DFT results

Experiment gives P (black phosphorus) a band gap of 0.3 eV (layered). Within r2SCAN+D3(BJ), phosphorus (Amm2, no. 38) is found to have a computed largest gap near E_F of 1.012 eV and a computed energy gap between occupied and unoccupied states of 1.012 eV.

Within HISS, a (110)-oriented surface of Y5Ru4Ni (P4/mmm, no. 123) (film 4.8 angstroms in thickness) (remark: doubtful) is found to have an average DOS within approximately ±0.2 eV of the Fermi level of 0.488 states/eV per atom.

Li substituting for Ag in Mg3Ag2Ga9 (Immm) (16.7% Li) was studied in DFT-r2SCAN, where its a equals 4.183 Å, its b equals 9.775 Å, its cell length c equals 12.29 Å, its average nearest-neighbor distance at the 11-coordinate dopant site equals 2.834 Å and its ΔV_atom/V_atom equals -0.385 %.

A Fe atom occupying a Mn lattice site (Fe_Mn) in spinel manganese dioxide (site fraction 1/8) was studied in r2SCAN+rVV10 (remark: not the ground state), where its net spin magnetic moment per cell equals 23 μ_B and its highest spin moment of any atom equals 2.692 μ_B.

A (100)-oriented surface of InPS2Se2 (C2, no. 5) (film 5.9 angstroms in thickness) was studied in HSE12s, where its ionisation energy equals 6.24 eV.

Within r2SCAN+D3(BJ), a Pb atom occupying a Sb lattice site (Pb_Sb) (site 2 of 3) in ScSb3Se3Te3 (Cm, no. 8) (site fraction 1/9) (remark: doubtful: the moment doesn't fit the electron count, so bands are partly filled on this k-mesh) is found to have a net spin magnetic moment per cell of 0.570 μ_B and a highest spin moment of any atom of 0.062 μ_B.

ordered InSe0.75S0.25 (Pm, no. 6) was studied in HSE06+D3(BJ), where its computed largest gap near E_F equals 1.279 eV and its computed energy gap between occupied and unoccupied states equals 1.279 eV.

Within HSE06+D3(BJ), a sheet of VSn4Se10 (C2/m, no. 12) (1L) is found to have a total magnetic moment per atom of 0.09 μ_B/atom.

Within HSE12, As substituting for S (site 3 of 3) in MgLa3AlS7 (P63) (1 in 14) is found to have a computed energy gap between occupied and unoccupied states of 1.529 eV, a net spin magnetic moment per cell of 1 μ_B and a highest spin moment of any atom of 0.395 μ_B.

Within DFT-r2SCAN, the (311) surface of Ag (Fm-3m) (8.6 Å film) is found to have a mean nearest-neighbor separation of 2.827 Å, a vertical distance between the film's topmost and bottommost nuclei of 7.201 Å and a min. internuclear distance of 2.818 Å.

A neutral Bi-on-Sc antisite (Bi_Sc) in Sc2IrBiO8 (Cmmm, no. 65) (24-atom host supercell, chemical potentials taken from the elemental phases) was studied in DFT-r2SCAN (remark: not the ground state; doubtful), where its formation enthalpy equals 7.29 eV.

Within DFT-HSE06, a (010)-oriented surface of NiYb (Pnma, no. 62) (film 5.8 angstroms in thickness) is found to have a computed direct gap E_g,dir of 0.236 eV.

A sheet of ScGeSe3 (Cmc21) (1 layer) was studied in DFT-HSE06 (remark: doubtful), where its vacuum work function equals 5.73 eV.

Within DFT-HSE06, a P atom occupying a Sb lattice site (P_Sb) in Ag5SbS4 (Cmc2_1, no. 36) (site fraction 1/4) is found to have an a of 7.713 Å, a b of 12.42 Å, a cell length c of 9.080 Å, an average nearest-neighbor distance at the 3-coordinate dopant site of 2.141 Å and a ΔV_atom/V_atom of -0.835 %.

A (100)-oriented surface of Ti4Mo3 (C2/m, no. 12) (film 9.5 angstroms in thickness) was studied in EAM (force field), where its specific surface energy equals 1.96 J/m^2.

The (10-11) surface of Pt3Au2 (R-3m) (9.7 Å film) was studied in DFT-PBEsol, where its specific surface energy equals 1.74 J/m^2.

A P atom occupying an As lattice site (P_As) in ordered InAs0.25Sb0.75 (P-1, no. 2) (site fraction 1/4) was studied in DFT-HSE06, where its average DOS within approximately ±0.4 eV of the Fermi level equals 0.460 states/eV per atom.

Within DFT-HSE06, a (100)-oriented surface of Ru2CuO6 (P4_2/mnm, no. 136) (film 9.0 angstroms in thickness) (remark: doubtful) is found to have an electron affinity (EA) of 6.57 eV.

Within DFT-r2SCAN, a neutral Rh-on-S antisite (Rh_S) (site 2 of 4) in kingstonite (Rh3S4) (42-atom supercell) is found to have an average DOS within approximately ±0.4 eV of the Fermi level of 0.307 states/eV per atom.

Within DFT-PBEsol, Mg2Nb16C9 (Cm, no. 8) (well-separated dopants) (remark: doubtful) is found to have a pair interaction energy (negative = attractive) of -0.182 eV.

A (100)-oriented surface of ordered PbSe0.5Te0.5 (Pmn2_1, no. 31) (film 6.8 angstroms in thickness) was studied in TM, where its electron affinity (EA) equals 3.98 eV.

A (001)-oriented surface of Eu5Pd2 (C2/c, no. 15) (film 7.6 angstroms in thickness) was studied in DFT-PBEsol, where its vacuum work function equals 2.90 eV.

A Bi atom occupying a Nb lattice site (Bi_Nb) (site 1 of 2) in HfNbN2 (P-6m2, no. 187) (site fraction 1/12) was studied in DFT-PBEsol, where its average DOS within approximately ±0.4 eV of the Fermi level equals 0.304 states/eV per atom.

Within optPBE-vdW, a (010)-oriented surface of Ta11Nb (Cmmm, no. 65) (film 7.0 angstroms in thickness) (remark: doubtful: it includes the strain energy of another functional's geometry) is found to have a specific surface energy of 2.47 J/m^2.

Within DFT-HSE06, a F atom occupying an O lattice site (F_O) in Nb6O (C2/m, no. 12) (site fraction 1/4) is found to have an average DOS within approximately ±0.4 eV of the Fermi level of 0.501 states/eV per atom.

A (001)-oriented surface of La3PSe2 (Immm, no. 71) (film 12.8 angstroms in thickness) was studied in DFT (LDA), where its vacuum work function equals 2.84 eV.

Within SevenNet-l3i5 (machine-learned potential), MgCoGa2 (P2_1/c, no. 14) is found to have a V/N of 15.4 Å3/atom.

Within PBEsol+DMFT, Fe4Pd2Pt3 (Fmm2, no. 42) is found to have a computed band-gap energy of 0.00 eV.

Within DFT-PBEsol, the neutral Ti vacancy (V_Ti) (site 2 of 2) in Ti4GaAlN2 (P-6m2, no. 187) (32-atom host supercell, chemical potentials taken from the elemental phases) is found to have a formation enthalpy of 3.68 eV.

Within DFT-r2SCAN, the (10-11) surface of Ni2CuAl4 (R-3m) (10.4 Å film) is found to have a specific surface energy of 1.95 J/m^2.

Within rev-vdW-DF2, W substituting for Ta (site 1 of 2) in Ta4SnC2As (P-6m2) (1 in 16) is found to have an average DOS within approximately ±0.4 eV of the Fermi level of 0.397 states/eV per atom.

Within PET-MAD-S 1.6+D3(BJ) (machine-learned potential), KNa2YCl6 (R-3, no. 148) is found to have an elastic constant C44 of 10.41 GPa, a maximum zone-centre vibrational frequency of the computational cell of 275.3 1/cm, a mixing energy relative to K3YCl6 and Na3YCl6 in the R-3 structure of 14.86 meV atom⁻¹, a Poisson's ratio (Voigt–Reuss–Hill average) of 0.341, a polycrystalline longitudinal elastic wave velocity v_l of 3.696 km/s and a transverse wave speed c_T in a polycrystalline solid of 1.818 km/s.